- Al₂O₃ (amorphous, initially bare) after HCl adsorption to a surface coverage of 5.4 per square nanometer, 1.11 nm² cell: r²SCAN+rVV10 (remark: a rebuilt layer, which a real surface needn't reach; from a provisional projection; one patch of a glass that a learned potential made) ICOHP_avg,before of retained Al–O back bonds for surface Al that ends up bonded to 1 added Cl -5.84 eV, avg. ICOHP (Al–O back bonds, intact), after modification, surface Al bound to 1 added Cl -4.96 eV
- reorganized amorphous SiO₂ surface with F after removal of 2.1 O/nm² and addition of 2 F in place of each, 1.45 nm² cell: r²SCAN+rVV10 (remark: from a provisional projection; one patch of a glass that a learned potential made) ICOHP_avg,before of retained Si–O back bonds for surface Si that ends up bonded to 1 added F -9.01 eV, avg. ICOHP (Si–O back bonds, intact), after modification, surface Si bound to 1 added F -9.15 eV
- a rearranged form of amorphous InGaZnO4 with OH, after replacing 6.9 OH per nm² by Br, 1.16 nm² cell: r²SCAN+rVV10 (remark: a rebuilt layer, which a real surface needn't reach; from a provisional projection; one patch of a glass that a learned potential made) ICOHP_avg,before of retained Zn–O back bonds for surface Zn that ends up bonded to 1 added Br -1.57 eV, avg. ICOHP (Zn–O back bonds, intact), after modification, surface Zn bound to 1 added Br -1.84 eV
- rearranged form of bare monoclinic HfO2(001), after replacing 5.7 O per nm² by S, 1.05 nm² cell: r²SCAN+rVV10 (remark: a rebuilt layer, which a real surface needn't reach; from a provisional projection) ICOHP_avg,before of retained Hf–O back bonds for surface Hf that ends up bonded to 2 added S -4.50 eV, avg. ICOHP (Hf–O back bonds, intact), after modification, surface Hf bound to 2 added S -4.54 eV
- a rearranged form of bare β-Ga2O3(010), after adsorbing 7.3 HCl per nm², 1.37 nm² cell: r²SCAN+rVV10 (remark: a rebuilt layer, which a real surface needn't reach; from a provisional projection) ICOHP_avg,before of retained Ga–O back bonds for surface Ga that ends up bonded to 1 added Cl -4.73 eV, avg. ICOHP (Ga–O back bonds, intact), after modification, surface Ga bound to 1 added Cl -5.19 eV
- Cl-exchanged hydroxylated wurtzite ZnO(0001) (initially 5.6 bridging OH per nm², 5.5 OH per nm² converted to Cl), 1.08 nm² cell: r²SCAN+rVV10 (remark: from a provisional projection; the polar slab has an unscreened field) ICOHP_avg,before of retained Zn–O back bonds for surface Zn that ends up bonded to 1 added Cl -1.97 eV, avg. ICOHP (Zn–O back bonds, intact), after modification, surface Zn bound to 1 added Cl -2.00 eV
- rutile TiO₂ with 7.8 substitutions per nm² (2 Cl for one O) on its originally clean (110) facet, 1.15 nm² cell: r²SCAN+rVV10 (remark: a rebuilt layer, which a real surface needn't reach; from a provisional projection; sensitive to the slab's thickness) ICOHP_avg,before of retained Ti–O back bonds for surface Ti that ends up bonded to 1 added Cl -4.34 eV, avg. ICOHP (Ti–O back bonds, intact), after modification, surface Ti bound to 1 added Cl -4.57 eV
- originally adsorbate-free (111) facet of bixbyite In₂O₃ after an uptake of 1.7 HBr per nm², 1.78 nm² cell: r²SCAN+rVV10 (remark: from a provisional projection) ICOHP_avg,before of retained In–O back bonds for surface In that ends up bonded to 1 added Br -3.83 eV, avg. ICOHP (In–O back bonds, intact), after modification, surface In bound to 1 added Br -3.51 eV